Simulation summary

formula	space group	case	functional	volume [Å^3/atom]
orthorhombic CoPtNi	#44	(001) in-plane biaxial strain of -1%	MACE-MPA-0 (machine-learned potential)	13